crystal & space group & case & theory & remark & result \\
\hline
β-ZrF$_4$(100) with one ZrF$_4$ adunit & - & reaction Zr* + 4 F* + DME(g) → ZrF4(DME)(g) (DME = 1,2-dimethoxyethane) at the added Zr atom (originally bonded to 6 F), 1.54 nm² surface cell & RPBE//r2SCAN+rVV10 & not checked against measurements & overall reaction energy, normalized per atom removed -0.65 eV \\
reaction Mo(N(CH3)2)4(NH3)* → Mo(N(CH3)2)3(NH3)* + N(CH3)2* on Mo/N-terminated β-Mo2N(001) & - & - & RPBE//rev-vdW-DF2 & only an estimate, as no saddle converged & activation energy (E$_a$) relative to the adsorbed reactant state 0.31 eV \\
alpha-quartz SiO$_2$ & P3$_2$21 & Ge–S defect pair ($\mathrm{Ge_{Si}}$–$\mathrm{S_{O}}$), charge +1, spin 1/2, about C1 symmetry, nucleus: O with 2 Si at 1.62 Å, 3.31 Å from the atom with the most spin & r2SCAN on HSE06 geometries & - & quadrupolar coupling constant χ of oxygen-17 -5.00 MHz; ∫(ρ↑ − ρ↓) dV over the atom's Voronoi cell 0.017 electrons \\
graphene-supported Mo_5 cluster & - & most favorable adsorption geometry found, cluster unreacted with the surface & PBEsol & the same calculation in r2SCAN+rVV10 missed its lab check; the program warned about an electronic state & average adatom–adatom binding energy per atom of the cluster, isolated-adatom reference (positive = attractive) 3.17 eV \\
fluorinated (110) surface of rutile SnO$_2$ bearing 9.3 F atoms per nm² & - & reaction Sn* + 4 F* + 2 PEt3(g) → Sn vacancy + SnF4(PEt3)2(g) at a top Sn atom (originally bonded to 5 O and 1 F), 1.29 nm² surface cell & r2SCAN+rVV10 & not checked against measurements; sensitive to the slab's thickness & overall reaction energy, normalized per atom removed 2.90 eV \\
α-Al$_2$O$_3$ & R$\bar{3}$c & Mo dopant on an Al site ($\mathrm{Mo_{Al}}$), spin-polarized, total moment 0 μB at charge state +3 and 1 μB at charge state +2 & HISS & this method missed its lab check & E(+3/+2) - E$_{VBM}$ 1.68 eV; E$_{CBM}$ - E(+3/+2) 7.76 eV \\
interstitial H in amorphous In-Ga-Zn oxide (In:Ga:Zn = 2:1:2) & - & - & HSE06 (relaxed in HSE06) & a learned potential made the glass; not checked against measurements & site-to-site standard deviation of the minimum single-hop proton migration barrier to another O, q = +1 0.24 eV \\
amorphous form of Ga$_2$O$_3$ & - & O atom (bonded to 3 Ga; 3.44 Å from the defect) (the lower in coupling of 2 such) at an O vacancy (charge +2; the missing O was bonded to 3 Ga; nearest metals Ga at 2.1 Å, Ga at 2.2 Å, Ga at 3.0 Å, Ga at 3.1 Å and Ga at 3.3 Å) & HSE06 on r2SCAN geometries & such values missed their lab check; a learned potential made the glass & ¹⁷O quadrupole coupling C_Q (eQV_zz/h) 5.28 MHz \\
a-InGaZnO (In:Ga:Zn = 1:1:2) & - & O atom (bonded to 1 In, 1 Ga and 1 Zn; 1.57 Å from the defect) at interstitial H (charge +1; as a hydroxyl; nearest metals Ga at 2.5 Å, Zn at 2.6 Å, Ga at 2.7 Å, In at 2.7 Å and In at 2.8 Å) & HSE06 on r2SCAN geometries & such values missed their lab check; a learned potential made the glass; includes a lasting rearrangement of the glass; the sign means little, as η is near 1 & ¹⁷O quadrupole coupling C_Q (eQV_zz/h) 3.27 MHz \\
interstitial H in amorphous In-W-Zn oxide (In:W:Zn = 3:1:2) & - & - & r²SCAN & a learned potential made the glass; not checked against measurements; the RPA puts such levels lower in energy; single trapped electrons weren't searched, and may be lower in hybrids & SD of the (+1/-1) CTL over sites 0.24 eV; standard deviation among sites of the charge-state transition level (+1/-1), after any energetically downhill hop in either charge state 0.24 eV; σ[ε(+1/-1)] over sites (q = -1: hydride only) 0.22 eV \\
gaseous CF4 & - & name: carbon tetrafluoride & binary-encounter-Bethe (BEB) theory on G0W0 levels//ωB97X-D3(BJ) & not checked against measurements & electron energy at the ionization cross section maximum 124 eV \\
amorphous In-Ga-Zn oxide (In:Ga:Zn = 2:1:3) & - & In atom (bonded to 6 O; 2.65 Å from the defect) at interstitial H (charge +1; as a hydroxyl; nearest metals In at 2.5 Å, In at 2.7 Å, In at 2.8 Å, Zn at 2.9 Å and Zn at 3.1 Å) & r²SCAN & not checked against measurements; a learned potential made the glass; without the cell's charged background, about 0.2 eV higher per unit of positive charge; with the core hole its sign may differ & In 1s BE shift (initial state only) vs. mean In BE of the defect-free film 0.18 eV; defect-induced initial-state shift in the In 1s binding energy of the same atom 0.26 eV \\
substitutional Ag on the Ni site in amorphous Ni$_{60}$Nb$_{40}$ & - & mean of the per-site values & PBEsol on r2SCAN geometries & the same calculation in r2SCAN missed its lab check; a learned potential made the glass; only 1 site gave a value; sites were chosen for an easy hop of the host's atom & Q − Q$_{self}$ for the vacancy hop, with Ni as the self-diffusing atom (barrier difference less binding) -0.48 eV \\
zinc-blende GaAs & F$\bar{4}$3m & Ir dopant on a Ga site ($\mathrm{Ir_{Ga}}$), ground-state configuration in each charge state & r²SCAN & the spin is unsure & E(+1/0) - E$_{VBM}$ 0.40 eV; pressure derivative of the (+1/0) level position above the valence-band maximum -4 meV/GPa; pressure coefficient of the depth of the (+1/0) charge transition level below the conduction band edge 114 meV/GPa \\
SiH$_3$* on Co/Si-terminated CoSi(100) with 1.9 EtCp/nm² & - & surface cell area 1.56 nm² & optB88-vdW//rev-vdW-DF2 & the same calculation in rev-vdW-DF2 missed its lab check on clean surfaces; the clean surface's cell may differ in width & adsorption energy penalty vs. the clean surface (positive = weaker binding) -0.14 eV \\
amorphous Si3N4 with 4.3 F and 4.3 NH per nm² & - & etch step (*N)3SiF + HF(g) + HF(g) → (*N)2SiF2 + *NH + HF(g) (HF breaking the Si-N back bond, with a second HF as the proton's relay), at the Si that starts bonded to F at 1.58, N at 1.73, N at 1.77 and N at 1.80 Å, whose 1.80 Å bond breaks, 1.16 nm² cell & HSE06-D3(BJ)//r2SCAN+rVV10 & not checked against measurements; its edge-sharing tetrahedra may be unusually reactive; one patch of a glass that a learned potential made; one site of one small amorphous model; the surface is metastable, as it has a lower form & E(separated products) − E(separated reactants) -1.91 eV; reaction energy ΔE$_r$ (free reactants to adsorbed products, desorption excluded) -2.54 eV; desorption energy E$_{des}$ of the volatile product 0.63 eV \\